Calculated properties

| Formula | Space group | System | Method | Remark | Result |
|---|---|---|---|---|---|
| gaseous Rh(OAc)2 | - | name: bis(acetato)rhodium | binary-encounter-Bethe (BEB) theory on G0W0 levels//ωB97X-D3(BJ) | not checked against measurements | total electron ionization cross section at 70 eV 21.7 Å²; total electron ionization cross section at 100 eV 21.8 Å²; total electron ionization cross section at 200 eV 18.3 Å²; total electron ionization cross section at 500 eV 11.2 Å²; total electron ionization cross section at 1000 eV 6.95 Å² |
| β-Si3N4(10-10) with 4.5 × 10^14 cm⁻² NH2 and 4.5 × 10^14 cm⁻² NH | - | etch step (*N)2SiF2 + HF(g) + NH3(g) → (*N)SiF3 + *NH + NH3(g) (HF breaking the Si-N back bond, with NH3 as the proton's relay; once the site has reacted with 1 HF), 1.32 nm² supercell | r²SCAN+rVV10 | this method missed its lab check on barriers; a higher saddle may lie on the way; a lower path may exist; the saddle covers only part of the step | intrinsic barrier from the adsorbed state 1.16 eV |
| aqueous species Pb(C2H3N3)2(H2O)3²⁺ | - | roughly square pyramidal, singlet, ligand bound by 2 ring N, protonated at ring N ×2; ligand, in any protonation state: 1,2,4-triazole | B3LYP-D4/C-PCM with no outer waters | - | d(O–H) of the most positively charged hydrogen 0.971 angstrom; zero-point energy (ZPE) 511.3 kJ mol⁻¹; coordination number of the Pb center 5 |
| Si0.5Ge0.5(100) with Si–OH and Ge–H on every dimer, alternating sides along the dimer row | - | F atom (bonded to Ge of the surface; accepting an H bond from O) of reacted XeF2 (split into Xe (with no bond to the surface), F (on Ge) and F (on Si)), 0.82 nm⁻² coverage | r²SCAN+rVV10 | one random arrangement of the alloy; other products may be lower | F–Ge bond length to the surface 1.80 angstrom; H···A contact length of the accepted hydrogen bond (D = O) 1.91 angstrom; height h above the top non-H atom of the adsorbate-free slab -1.1 angstrom |
| gaseous Mg(SiMe3)2 | - | name: bis(trimethylsilyl)magnesium | ωB97M-V without VV10//ωB97X-D3(BJ) | - | magnitude of the dipole moment 0.00 D |
| θ-Al2O3 | C2/m, monoclinic | La_{i} diffusion, path: the lowest for long-range travel along one line, charge +3 | HSE06 | a rival form or path lies close; not checked against measurements | migration volume ΔVm = ∂Em/∂P 7.1 Å^3; slope of migration energy vs. tensile biaxial strain in the (001) plane -118 meV/%; strain derivative of the migration barrier for uniaxial stress along [100] (tensile strain positive) -185 meV/% |
| a-InGaZnO4 with 6.9 OH/nm² | - | reaction O-Zr(C5H5)(NMe2)2* + H2O → O-Zr(C5H5)(NMe2)(OH)* + HNMe2 (co-reactant's ligand exchange; following O-H* + ZrCp(NMe2)3 → O-Zr(C5H5)(NMe2)2* + HNMe2; the grafted Zr is bonded to two O of the surface), 1.16 nm² supercell | rev-vdW-DF2//r²SCAN+rVV10 | r2SCAN+rVV10 missed its lab check on barriers; a higher saddle may lie on the way; a lower path may exist; one patch of a glass that a learned potential made; the saddle may be that of another motion | forward reaction barrier from the adsorbed state 0.74 eV; relative energy of the transition state (zero = separated reactants) -0.14 eV; activation energy of the reverse reaction starting from the adsorbed products 0.87 eV |
| bimolecular gas-phase abstraction step GeH3 + SiBr4 → GeH3Br + SiBr3 | - | - | ωB97X-D3(BJ) | - | length of the first reactant's silicon–bromine bond undergoing reaction 2.18 angstrom; Mayer bond order of the first reactant's reacting silicon–bromine bond 1.26; Hirshfeld charge q_Si in reactant 1 0.25 e |